DFT results

the aqueous cleavage of the Si-Ge bond of SiH2(GeH3)-GeH3 (a cluster model of SiGe) by water (helped by ethylenediamine), 3 further explicit waters, etchant at 1 mol/L, associative path
functional: ωB97M-V/SMD//B3LYP-D4
remark: this method missed its lab check; no saddle was found, so a constrained structure stands in for it
electronic energy of the silicon–germanium bond cleavage transition state (TS2) referenced to the infinitely separated reactants: -1.4 kJ/mol

aqueous cleavage of the Si-O bond of SiF3-OSO2OH (a cluster model of SiO2 in sulfuric acid) by HF, 3 additional explicit H₂O, etchant at 1 mol L⁻¹, associative reaction path
functional: ωB97M-V/SMD//B3LYP-D4
remark: this method missed its lab check; no saddle was found, so a constrained structure stands in for it
ΔE(TS2, Si–O cleavage + H transfer) vs. separated reactants: -106.3 kJ/mol

GeH(GeH3)2–OH + HCl reaction in water (Ge–O cleavage, cluster model of Ge), 3 more waters included explicitly, 1 mol dm⁻³ etchant with its components already associated, proceeds associatively
functional: ωB97M-V/SMD//B3LYP-D4
remark: this method missed its lab check; no saddle was found, so a constrained structure stands in for it
electronic energy of the germanium–oxygen bond cleavage transition state (TS2) referenced to the infinitely separated reactants: -59.0 kJ/mol

the aqueous oxidation of the Ge-H bond of Ge(GeH3)2F-H (a cluster model of germanium) by HO2⁻, 3 further explicit waters, etchant at 1 mol/L, multistep oxidation
functional: ωB97M-V/SMD//B3LYP-D4
remark: this method missed its lab check; probably too high, as this functional overestimates saddles with a long O-O bond
electronic energy of the second transition state relative to the separated reactants (H-O forms, Ge-H breaks, O-O breaks and H transfer): 54.4 kJ/mol

aqueous SiH3-SnH3 + F⁻ reaction (Si–Sn cleavage, SiGeSn cluster model), 3 additional explicit H₂O, etchant at 1 mol L⁻¹, associative reaction path
functional: ωB97M-V/SMD//B3LYP-D4
remark: this method missed its lab check; no saddle was found, so a constrained structure stands in for it
electronic energy of the silicon–tin bond cleavage transition state (TS2) referenced to the infinitely separated reactants: -5.1 kJ/mol
electronic energy of TS3 (Si–O bond formation) relative to separated reactants: -24.4 kJ/mol

the aqueous oxidation of the Ge-Si bond of Ge(SiH3)3-SiH3 (a cluster model of SiGe) by HO2⁻, 3 further explicit waters, etchant at 1 mol/L, multistep oxidation
functional: ωB97M-V/SMD//B3LYP-D4
remark: this method missed its lab check; no saddle was found, so a constrained structure stands in for it
electronic energy of the germanium–silicon bond cleavage transition state (TS2) referenced to the infinitely separated reactants: -52.6 kJ/mol

Si–Si bond scission in SiH2(SiH3)-SiH3 (Si cluster model) by aqueous F⁻ in the presence of NH4⁺, 3 more waters included explicitly, 1 mol dm⁻³ etchant with its components already associated, proceeds associatively
functional: ωB97M-V/SMD//B3LYP-D4
remark: this method missed its lab check; no saddle was found, so a constrained structure stands in for it
E_el(TS2, Si–Si breaking) − E_el(separated reactants): 49.0 kJ/mol

aqueous cleavage of the Si-C bond of Si(OH)3-C2H5 (a cluster model of a low-k film, as made or after a plasma) by water, 3 further explicit waters, in pure water, dissociative path
functional: ωB97M-V/SMD//B3LYP-D4
remark: this method missed its lab check; no saddle was found, so a constrained structure stands in for it
relative electronic energy of TS2 (Si–O bond forming, separated reactants = 0): 99.4 kJ/mol